An In atom (neighbours O at 2.04, 2.11, 2.22 and 2.23 Å; H at 1.84 Å; nearest metal In at 3.14 Å; 1.84 Å from the defect) at an O vacancy with one H 2.5 Å away (charge -1; as H on metal; the missing O was bonded to 2 In, 1 Ga and 1 Zn; the metals nearest to the vacant site are In at 1.8 Å, In at 1.9 Å, In at 2.7 Å, In at 3.3 Å and Ga at 3.6 Å) in In-Ga-Zn oxide (amorphous, 5:1:3 metal atomic ratio) was studied in LAK ΔSCF on r2SCAN geometries (remark: not checked against measurements; a learned potential made the glass; it may ionize in a larger cell; metals trap two of the electrons, and in HSE06 such forms are almost never as stable as charge +1; without the cell's charged background, about 0.2 eV higher per unit of positive charge), where its core-level In 3d binding-energy shift (relative to its element's mean in the defect-free film) equals -0.06 eV.
Within r2SCAN ΔSCF on HSE06 geometries, an added In atom (bonded to 5 O at 2.00 to 2.30 Å; 0.6 Å into the amorphous HfO2 from the interface) at In on Hf's site (charge -1; 0.6 Å into the amorphous HfO2 from the interface) in a stack of non-crystalline HfO2 layer over a non-crystalline InGaZn4O7 underlayer (remark: atoms' shifts narrowly missed their lab check; one small model of the interface; includes this model's interface dipole) is found to have a core-level In 3d binding-energy shift (relative to the mean line inside the amorphous InGaZn4O7 without the defect) of -0.74 eV.
Within HSE06 ΔSCF on r2SCAN geometries, an In atom (neighbours O at 2.05, 2.06, 2.07 and 2.11 Å; nearest metal In at 3.32 Å; 2.23 Å from the defect) at an O vacancy (charge +2; the missing O was bonded to 3 In; nearest metals In at 2.1 Å, In at 2.2 Å, In at 2.5 Å, In at 3.4 Å and In at 3.8 Å) in amorphous In2O3 (remark: not checked against measurements; a learned potential made the glass; without the cell's charged background, about 0.2 eV higher per unit of positive charge) is found to have a core-level In 3d binding-energy shift (relative to its element's mean in the defect-free film) of 0.73 eV.
Within r2SCAN ΔSCF, an In atom (neighbours O at 2.07, 2.12 and 2.17 Å; H at 1.73 Å; nearest metal Zn at 3.23 Å; 1.73 Å from the defect) at an O vacancy holding one H (charge -1; as H on metal; the missing O was bonded to 3 In and 1 Zn; nearest metals Zn at 1.8 Å, In at 1.9 Å, Zn at 2.0 Å, In at 2.8 Å and In at 3.7 Å) in amorphous In-Zn oxide (In:Zn = 1:3) (remark: not checked against measurements; a learned potential made the glass; it may ionize in a larger cell; metals trap two of the electrons, and in HSE06 such forms are almost never as stable as charge +1; includes a lasting rearrangement of the glass; without the cell's charged background, about 0.2 eV higher per unit of positive charge) is found to have a core-level In 3d binding-energy shift (relative to its element's mean in the defect-free film) of -0.36 eV.
Within r2SCAN ΔSCF on HSE06 geometries, an In atom (bonded to 6 O at 2.11 to 2.48 Å; 3.6 Å from the defect's centre; 0.3 Å into the amorphous InGaZnO4 from the interface) at an O vacancy with added H (charge +3; 0.6 Å into the amorphous InGaZnO4 from the interface) in a stack of SiO2 on InGaZnO4 (both amorphous, model 2) (remark: atoms' shifts narrowly missed their lab check; one small model of the interface; includes a wider rearrangement of the stack; atoms move off their sites; the passivant doesn't stay bonded at the defect) is found to have a core-level In 3d binding-energy shift (relative to the mean line inside the amorphous InGaZnO4 without the defect) of 1.31 eV.
Within r2SCAN ΔSCF, the metal atom (of those within 4 Å) whose 1s level changes most at an O vacancy (charge +2) in amorphous In-Ga-Zn oxide (In:Ga:Zn = 4:2:3) (remark: not checked against measurements; a learned potential made the glass; without the cell's charged background, about 0.2 eV higher per unit of positive charge; some sites include a lasting rearrangement of the glass) is found to have a core-level In 3d binding-energy shift (relative to its element's mean in the defect-free film, mean over 11 sites where that is In) of 0.49 eV, a core-level In 3d binding-energy shift (relative to its element's mean in the defect-free film, lowest of 11 sites where that is In) of -0.07 eV, a core-level In 3d binding-energy shift (relative to its element's mean in the defect-free film, highest of 11 sites where that is In) of 0.69 eV, a core-level In 3d binding-energy shift (relative to its element's mean in the defect-free film, mean over the 4 sites where it's bonded to 4 O) of 0.63 eV and a core-level In 3d binding-energy shift (relative to its element's mean in the defect-free film, mean over the 7 sites where it's bonded to 5 O) of 0.40 eV.
Within HSE06 ΔSCF on r2SCAN geometries, an In atom (with a share of the trapped electrons; neighbours O at 2.05, 2.20 and 2.29 Å; H at 1.79 Å; nearest metal In at 2.85 Å; 1.79 Å from the defect) at an O vacancy with one H 2.9 Å away (charge -1; as H on metal; the missing O was bonded to 3 In; the metals nearest to the vacant site are In at 1.9 Å, In at 1.9 Å, In at 2.0 Å, Zn at 2.9 Å and Ga at 3.5 Å) in InGaZnO4 (amorphous, quench rate = 3 K/ps) (remark: not checked against measurements; a learned potential made the glass; metals trap two of the electrons, and in HSE06 such forms are almost never as stable as charge +1; includes a lasting rearrangement of the glass; without the cell's charged background, about 0.2 eV higher per unit of positive charge) is found to have a core-level In 3d binding-energy shift (relative to its element's mean in the defect-free film) of -0.25 eV.
Within LAK ΔSCF on r2SCAN geometries, an In atom (with a share of the trapped electrons; neighbours O at 2.09, 2.17, 2.26 and 2.31 Å; nearest metal In at 2.85 Å; 1.78 Å from the defect) at an O vacancy (charge 0; the missing O was bonded to 4 In; nearest metals In at 1.8 Å, In at 1.9 Å, In at 2.3 Å, In at 2.8 Å and Zn at 3.8 Å) in In-Ga-Zn oxide (amorphous, 3:1:1 metal atomic ratio) (remark: not checked against measurements; a learned potential made the glass; the structure isn't a minimum in HSE06; includes a lasting rearrangement of the glass) is found to have a core-level In 3d binding-energy shift (relative to its element's mean in the defect-free film) of -0.10 eV.
An In atom (with a share of the trapped electrons; neighbours O at 2.05, 2.09, 2.41 and 2.50 Å; nearest metal In at 2.86 Å; 4.44 Å from the defect) at interstitial H (charge -1; as a hydroxyl; nearest metals Zn at 2.4 Å, In at 2.6 Å, In at 2.7 Å, In at 3.0 Å and In at 3.3 Å) in In-Ga-Zn oxide (amorphous, 4:1:1 metal atomic ratio) was studied in r2SCAN ΔSCF (remark: not checked against measurements; a learned potential made the glass; metals trap two of the electrons, and in HSE06 such forms are almost never as stable as charge +1; includes a lasting rearrangement of the glass; without the cell's charged background, about 0.2 eV higher per unit of positive charge), where its core-level In 3d binding-energy shift (relative to its element's mean in the defect-free film) equals -0.51 eV.
An In atom (with a share of the trapped electrons; neighbours O at 2.11, 2.32, 2.35, 2.39 and 2.44 Å; nearest metal In at 2.86 Å; 2.84 Å from the defect) at interstitial H (charge -1; as a hydroxyl; nearest metals Ga at 2.5 Å, Ga at 2.5 Å, Ga at 2.5 Å, Ga at 2.6 Å and In at 2.8 Å) in amorphous In-Ga oxide (In:Ga = 1:2) was studied in HSE06 ΔSCF on r2SCAN geometries (remark: not checked against measurements; a learned potential made the glass; metals trap two of the electrons, and in HSE06 such forms are almost never as stable as charge +1; includes a lasting rearrangement of the glass; without the cell's charged background, about 0.2 eV higher per unit of positive charge), where its core-level In 3d binding-energy shift (relative to its element's mean in the defect-free film) equals -0.26 eV.
Within LAK ΔSCF on r2SCAN geometries, the nearest metal to an H on metal at interstitial H (charge -1) in In-Ga-Zn oxide (amorphous, 2:1:3 metal atomic ratio) (remark: not checked against measurements; a learned potential made the glass; without the cell's charged background, about 0.2 eV higher per unit of positive charge; some sites include a lasting rearrangement of the glass; most sites probably have a lower form) is found to have a core-level In 3d binding-energy shift (relative to its element's mean in the defect-free film, mean over the 3 sites where it's bonded to 4 O and 1 H) of -0.15 eV and a core-level In 3d binding-energy shift (relative to its element's mean in the defect-free film, mean over the 3 sites where it's bonded to 5 O and 1 H) of -0.18 eV.
Within r2SCAN ΔSCF, a metal with a share of the trapped electrons at an O vacancy (charge 0) in amorphous indium-zinc oxide (5:1 In:Zn) (remark: not checked against measurements; a learned potential made the glass; most sites may ionize in a larger cell; some sites aren't minima in HSE06; some sites include a lasting rearrangement of the glass) is found to have a core-level In 3d binding-energy shift (relative to its element's mean in the defect-free film, mean over the 7 sites where it's bonded to 5 O) of -0.30 eV.